Simulation summary

r2SCAN+D3(BJ) predicts that neutral interstitial S in Ga2In2S3Se3 (Cm) (30 atoms per supercell, pure elements as reference) has an E_form of 1.29 eV.